Computed values

[r2SCAN+rVV10] CsH₂ICl₈ (space group P1̄, no. 2): calculated electronic band gap = 2.52 eV
[r2SCAN] SrNiRhSi2 (space group I-4m2): calculated electronic band gap = 0.00 eV
[HSE06] HgIn₄P₄S (space group R3m, no. 160): calculated electronic band gap = 1.17 eV
[HSE06] Tl2SbF5 (space group Cmcm): calculated electronic band gap = 4.43 eV
[r2SCAN+rVV10] CsK₅At₆ (space group C2/m, no. 12): calculated electronic band gap = 3.53 eV
[HSE06] BaCaAlF₇ (space group P2/c, no. 13): calculated electronic band gap = 9.50 eV
[HSE06] Ba₃YFe₂O₉ (space group P3m1, no. 156): calculated electronic band gap = 1.33 eV
[HSE06] Na₂HfSnS₄ (space group P2/m, no. 10): calculated electronic band gap = 0.47 eV